First-principles data

PBEsol predicts that a (110) surface slab of Rh$_5$Ni (slab thickness ca. 8 Å, Miller indices {100} in the underlying cubic lattice, Co substitution at the outermost Ni positions) has an electron work function of 5.21 eV.
r2SCAN gives a ScNbP(010) slab (space group #62) (5.3 Å thin film) an electronic density of states near the Fermi level (within about 0.2 eV) of 0.657 states/eV per atom.
HSE12s predicts that HfTaTi$_2$Se$_8$ (space group #8) has an electronic density of states near the Fermi level (within about 0.4 eV) of 0.278 states/eV per atom.
PBEsol gives Mg$_5$Pb$_3$S$_4$Se$_2$Te$_2$ (space group #107) (remark: doubtful: the cell and its end members may not have kept one structure) a mixing enthalpy with respect to P4mm Pb$_4$S$_2$SeTe and P4mm Mg$_4$S$_2$SeTe of 103.2 meV per atom.
optB88-vdW predicts that NiPtCoSi₃(112̄0) (space group No. 160) (film 5.6 angstroms in thickness) (remark: doubtful: it includes the strain energy of another functional's geometry) has a γ$_{surf}$ of 1.74 J m-2.
DD-RSH-CAM predicts that a neutral vacant As site in CsH$_6$AsC$_2$Se$_2$ (space group #15) (48-site supercell) has a theoretical widest band gap in the vicinity of the Fermi level of 3.108 eV, a theoretical energy separation between the highest filled and lowest empty states of 3.108 eV, a net μ$_{spin}$ per cell of 1 μB and a largest atomic spin magnetic moment of 0.210 μB.
r²SCAN0 predicts that c-boron nitride has a theoretical widest band gap in the vicinity of the Fermi level of 6.917 eV and a theoretical energy separation between the highest filled and lowest empty states of 6.917 eV. Experimentally, it has a band gap of 6.4 eV (cubic).
r²SCAN+rVV10 gives a MnPt$_7$Si$_2$(100) slab (space group #139) (5.9 Å thin film) (remark: not the ground state) an electron work function of 5.15 eV.
PBEsol predicts that a CaMnF$_6$(001) slab (space group #225) (8.1 Å thin film) has an electron affinity of 5.94 eV.
HSE06 gives a HfNb$_2$MoC$_4$(010) slab (space group #12) (6.3 Å thin film) an electronic density of states near the Fermi level (within about 0.2 eV) of 0.283 states/eV per atom.
r²SCAN+D3(BJ)-ATM+SOC predicts that an Ir$_5$Rh$_4$(001) slab (space group #71) (11.4 Å thin film) (remark: doubtful: it includes the strain energy of another functional's geometry) has a γ$_{surf}$ of 3.29 J m-2.
LDA gives Ge substituting for Al (6-fold site) in Ti6Al7 (space group R-3m) (1 in 28) an electronic density of states near the Fermi level (within about 0.4 eV) of 0.658 states/eV per atom.
LDA predicts that Ca2MgRh2 (space group P4/mbm) (remark: doubtful: it includes the strain energy of another functional's geometry) has a formation energy from the elements of -0.35 eV per atom.
r2SCAN gives neutral Ga on the Zr site in LaZr$_2$Ga$_2$ (space group #139) (25-site supercell) an average outward breathing displacement of the defect's nearest neighbours of -0.037 Å and a largest displacement magnitude among host-lattice atoms of 0.091 Å.
HSE06 gives an ordered GaP$_{0.2}$As$_{0.8}$(100) slab (space group #119) (4.0 Å thin film) an electron affinity of 3.41 eV.
optB86b-vdW gives Zr$_2$Rh$_2$Au (space group #127) an electronic density of states near the Fermi level (within about 0.2 eV) of 0.723 states/eV per atom.